Calculated properties

At the DFT (r2SCAN) level, CaBe2Ge2-type Pd2SrSb2 (100) (film thickness 13.9 Å) shows a mean nearest-neighbor separation of 2.770 Å, a geometric slab thickness excluding atomic radii of 12.16 Å and a minimum atomic pair distance r_min of 2.592 Å.
At the r2SCAN+D3(BJ) level, an As substitutional on Te (As_Te) in WSTe (space group #187) (1 of 8 replaced) shows a substitution energy of 0.3 eV.